Ba<sub>3</sub>ZnTiWO<sub>9</sub> (space group No. 156) by r2SCANh => cell volume per atom 13 Å^3/atom